Simulation summary

crystal & symmetry & system & method & remark & density of states at the Fermi level [states/(eV atom)] \\
\hline
ZrN & Fm$\bar{3}$m & unsupported 0.46-nm-thick nanosheet with (100) faces, made, number of atomic layers N = 2 & DFT-r2SCAN & - & 0.490 \\
Pt & Fm$\bar{3}$m & unsupported 1.18-nm-thick nanosheet with (100) faces, made, number of atomic layers N = 6 & PBEsol + non-self-consistent spin-orbit coupling & - & 1.80 \\
Cu & Fm$\bar{3}$m & unsupported 5.01-nm-thick nanosheet with (100) faces, made, number of atomic layers N = 28 & DFT-r2SCAN & - & 0.285 \\
Au & Fm$\bar{3}$m & unsupported 1.86-nm-thick nanosheet with (100) faces, made, number of atomic layers N = 9 & DFT-r2SCAN & - & 0.268 \\
Ir & Fm$\bar{3}$m & unsupported 0.96-nm-thick nanosheet with (100) faces, made, number of atomic layers N = 5 & PBEsol + non-self-consistent spin-orbit coupling on rescaled r2SCAN geometries & - & 0.947 \\
Os & P6$_{3}$/mmc & suspended 0.48 nm diameter [10$\bar{1}$0]-oriented nanowire, 6 atoms in one repeat length & DFT-r2SCAN & magnetic here, unlike the bulk, perhaps spuriously & 0.783 \\
NiSi & Pnma & suspended 0.64 nm diameter [100]-oriented nanowire, 14-atom Ni$_{7}$Si$_{7}$ repeat unit & DFT-r2SCAN & partly reconstructed from the ideal cut; magnetic here, unlike the bulk, perhaps spuriously; functionals differ widely on its moments; another spin state competes & 0.554 \\
IrAl & Pm-3m & randomly placed interstitial H atoms, 11.8 per 100 lattice sites & DFT-PBEsol & a cell changed shape, which a film might not allow; not fully relaxed & 0.23 \\
WSi2 & I4/mmm & randomly placed interstitial N atoms, 12.2 per 100 lattice sites & r2SCAN on PBEsol geometries & a cell changed shape, which a film might not allow & 0.19 \\
W & Im$\bar{3}$m & suspended 0.44 nm diameter [100]-oriented nanowire, 3 atoms in one repeat length & PBEsol on rescaled r2SCAN geometries & - & 1.68 \\
Ru & P6$_{3}$/mmc & random distribution of P on the Ru sublattice, 12.0 defects per 100 lattice sites & LDA on PBEsol geometries & - & 0.82 \\
WC & P$\bar{6}$m2 & suspended 0.61 nm diameter [0001]-oriented nanowire, 8-atom W$_{4}$C$_{4}$ repeat unit & PBEsol + non-self-consistent spin-orbit coupling on rescaled r2SCAN geometries & partly reconstructed from the ideal cut; functionals differ widely on its moments; run without spin, though it may be magnetic & 0.564 \\